PBEsol on HSE06 geometries predicts that the In-H pair (In_Hf–Hᵢ) in m-HfO₂ (charge -1, spin 1/2, about C1 symmetry, nucleus: Hf with 7 O at 2.04 to 2.26 Å, 5.65 Å from the atom with the most spin) (remark: hardly checked against measurements for such a metal; this charge is never the stable one; the orbital term is left out, and may be large; the isotropic part lacks core polarization) has a ¹⁷⁷Hf Fermi contact hyperfine interaction of 17.3 MHz and an axial part (A∥ − A_iso)/2 of the ¹⁷⁷Hf hyperfine tensor of -0.50 MHz. r2SCAN+rVV10//rev-vdW-DF2 predicts that Al(CH3CH(CH2)CH3)2(Me-amd) adsorbed on Al/Cu-terminated η2-CuAl(001) (axes b < c < a) (Me-amd: N,N'-dimethylacetamidinate) (remark: the same calculation in rev-vdW-DF2 missed its lab check; some starts fell apart, so it may be short-lived) has an adsorption energy ΔE_ads (exothermic negative) of -2.09 eV and a formation energy (reference phases: Al(s), CH₄(g), NH₃(g), H₂(g)) of 7.55 eV. binary-encounter-Bethe (BEB) theory on G0W0 levels//ωB97X-D3(BJ) gives gaseous MoCl5(SMe) (name: pentachloro(methanethiolato)molybdenum) (remark: not checked against measurements; spin-contaminated) a kiz (Maxwellian, Te = 2 eV) of 7.2e-16 m³/s, a kiz (Maxwellian, Te = 3 eV) of 6.4e-15 m³/s, a kiz (Maxwellian, Te = 5 eV) of 4.3e-14 m³/s and a kiz (Maxwellian, Te = 10 eV) of 2.2e-13 m³/s. PBEsol predicts that the band of the symmetric Si-C stretch of CH3 bonded to Si and W (one mode per cell) at the reacting site after the step SiMe3(NMe2) → SiMe3* + NMe2* on clean (110) surface of tungsten (1.1 nm² cell) (remark: such values missed their lab check in r2SCAN+rVV10; the product may have lower forms) has a band position (harmonic approximation) of 588 cm⁻¹. r2SCAN predicts that Na substituting for Ru in amorphous Ru₅₀Ti₅₀ (mean over sites) (remark: this method missed its lab check; a learned potential made the glass; some hops end in hardly any well; only 1 site gave a value; sites were chosen for an easy hop of the host's atom) has a relative activation energy for vacancy hopping vs Ru (barrier difference less binding) of -0.70 eV. r2SCAN gives tungsten replacing ruthenium at a Σ5 (210)[001] symmetrical tilt boundary in CsCl-structured RuAl (0.84 solute atoms per nm²) (remark: not checked against measurements) a segregation energy from the same sort of site in bulk RuAl (negative if bound) at the most stable site of -1.84 eV. PBE0-D3(BJ) gives the gas-phase reaction TiMe4 + H2S → TiMe3(SH) + CH4 (remark: not checked against measurements) a reaction entropy at 298 K and 1 bar of 13 J/(mol K). r2SCAN+rVV10 predicts that the band of the bend of OH bonded to Si (the lower in wavenumber of 2 such; 2 modes per cell) at the reacting site before the step Ta-O-H* + HfCl4 → Ta-O-HfCl3* + HCl (earlier: TaCl5 binds at O-H and loses Cl as HCl, then H2O replaces the grafted group's Cl with OH, releasing HCl (four times)) on α-cristobalite SiO₂(101) slab bearing 4.9 single silanols (≡Si-OH) per square nanometer of surface (1.6 nm² cell) (remark: such values missed their lab check in r2SCAN+rVV10) has an intensity-weighted band centre (harmonic) of 1001 cm⁻¹. HISS gives H interstitial close to the SiO₂/Si(001) interface, 1.5% biaxially strained in tension (1.2 Å into the amorphous SiO2 from interface 1, bonded to 1 Si at charge +1, bonded to 1 H at charge -1) (remark: one site in one model; one charge is only metastable; includes a wider rearrangement of the stack; its rebonding leaves an atom further out short of a bond; the H stays a proton, with its electrons on the stack's own atoms; the same calculation in HSE06 missed its lab check) a (+1/0) charge transition level above the Si VBM of 1.49 eV. HSE06 on r2SCAN geometries predicts that interstitial Si at the core of the pure-edge Lomer dislocation with C core atoms in SiC in F4̄3m, No. 216 (Burgers vector 1/2⟨110⟩, line along ⟨110⟩, glide plane (001), core structure: 5/7 ring, one defect per 12.3 Å of line) (remark: the same calculation in r2SCAN missed its lab check in Si; may be much too strong, as the cell's other dislocations add to the shear; an electronic state is unsure; the crystal between the cell's cores is strongly sheared) has a defect–dislocation binding energy at midgap EF, q = 0 at the core and q = +3 in the bulk, positive for attraction of 3.53 eV, a segregation energy to the dislocation for charge state +2, sign chosen so that positive means attraction of 4.00 eV and a segregation energy to the dislocation for charge state 0, sign chosen so that positive means attraction of 5.63 eV. rev-vdW-DF2 gives Ni on P's site in free-standing monolayer phosphorene (remark: depends on the cell's size; such values missed their lab check) a charge-state transition level (+/0) referenced to the VBM of -0.25 eV, a charge-state transition level (+/0) under the CBM of 1.03 eV and a Fermi-level position of the +1/0 charge-state transition, with the vacuum level as zero of -5.41 eV. r2SCAN with HSE06 band edges predicts that an As interstitial (Asᵢ) in zircon (ZrSiO₄) (remark: a lower state may be missing; the host's gap may be too narrow) has a charge-state transition level (+/-) referenced to the VBM of 3.97 eV, a charge-state transition level (+/-) under the CBM of 2.48 eV, a charge-state transition level (-/3-) referenced to the VBM of 5.03 eV and a charge-state transition level (-/3-) under the CBM of 1.42 eV. r2SCAN predicts that an In atom (bonded to 5 O; 3.87 Å from the defect) at interstitial H (charge +1; as a hydroxyl; nearest metals Zn at 2.3 Å, Ga at 2.5 Å, In at 2.6 Å, In at 3.4 Å and In at 3.4 Å) in amorphous InGaZnO_x (In/Ga/Zn molar ratio 4/1/1) (remark: not checked against measurements; a learned potential made the glass; includes a lasting rearrangement of the glass; without the cell's charged background, about 0.2 eV higher per unit of positive charge; with the core hole its sign may differ) has an In 1s binding energy shift in the initial-state approximation, relative to the In mean in the pristine film of -0.13 eV and an In 1s binding energy shift in the initial-state approximation, relative to the same atom without the defect of 0.01 eV. r2SCAN gives a freestanding [21̄1̄0]-oriented nanowire, 0.66 nm in diameter, of Ni₂Al₃ in P3̄m1, No. 164 (10 atoms per repeat, as Al6Ni4, 300 K, current along the wire) (remark: not checked against measurements) a ballistic Landauer conductance of 4.57 G₀, a Sharvin conductance per unit area of 1.05 ×10¹⁵ S/m², a ballistic conductance per unit area relative to bulk of 1.84 and a bulk-normalized conductivity (CRTA, same τ as bulk) of 1.16. r2SCAN on HSE06 geometries gives the Si-vacancy pair (SiGa–VGa) in cubic GaAs (charge 0, spin 1, about C1 symmetry, nucleus: Ga with 4 As at 2.45 to 2.52 Å, 5.95 Å from the atom with the most spin) (remark: the ground state is unsure) a N↑ − N↓ in the atom's Voronoi cell of 0.024 electrons. r2SCAN-D4/SMD//B3LYP-D4 predicts that the aqueous oxidation of the Ge-H bond of GeH(SiH3)2-H (a cluster model of SiGe) by HO2⁻ (3 further explicit waters, etchant at 1 mol/L, one-step oxidation) (remark: this method missed its lab check) has a Gibbs energy change ΔG for forming the prereaction complex from the separated reactants at 25 °C of 21.7 kJ/mol, a transition-state Gibbs free energy relative to separated reactants, Ge-O and H-O formation, Ge-H and O-O cleavage and H transfer at 25 °C of 78.5 kJ/mol and a free energy of the product complex with respect to the isolated reactants at 25 °C of -334.0 kJ/mol.